DFT results

## cubic BaZrO3 (Pm-3m)
HSE results
calculated band gap: 4.71 eV
measured: band gap = 5.3 eV (cubic perovskite)

## monoclinic Ir6CoNi (C2/m), 120-degree spiral spin configuration
LDA results
remark: doubtful
ΔE with respect to the parallel-spin start: -0.006 meV per Co atom

## rhombohedral TiVWCo9 (R3m)
r²SCAN results
E_f: 0.00 eV atom⁻¹

## orthorhombic Pb4SSeTe2 (Imma), sheared by +3% between the [010] and [001] axes
GFN1-xTB (tight binding) results
strain energy E_s: 1.274 meV/atom
shear stress component: 0.503 GPa

## cubic Ba2RuCoO6 (Fm-3m)
TM results
DOS within ~0.2 eV of E_F: 0.834 states/eV per atom
DOS spin polarization near E_F: 12.03 %
highest spin moment of any atom: 2.830 μB

## hexagonal Ti4AlC2Te (P-6m2)
LDA results
DOS within ~0.2 eV of E_F: 0.308 states/eV per atom

## Pb2TiO4 (I4/mmm)
r²SCAN results
atomic volume: 14.1 A^3/atom

## monoclinic As2Se3 (C2/m), P = 3 GPa
HSE06+D3 results
calculated band gap: 0.92 eV
measured: As2Se3 (phase not stated) at ambient pressure: optical gap = 1.78 eV (single crystal, 298 K, photon energy where absorption coefficient is 100 cm-1)

## Mn4Pt2CuAg (C222), +2% biaxial strain in the (001) plane
GGA-PBEsol results
first-shell Ag bond distance (max.): 2.756 angstrom
lattice strain perpendicular to the (001) planes: -1.032 %

## Ba3ZnSe4 (R-3c), +1.6% uniaxial strain along [0001]
GW (G0W0 from HSE06) results
calculated lowest direct band-gap energy E_dir: 3.155 eV
median photon energy of the optical transitions: 6.935 eV

## monoclinic Ag3Cd2PO6 (C2/m)
GGA-PBEsol results
Debye temperature Θ_D from the average sound velocity: 304.6 K

## triclinic ScICl (P-1)
TM results
remark: doubtful: a label or description may not fit the structure that was computed
DOS within ~0.4 eV of E_F: 0.743 states/eV per atom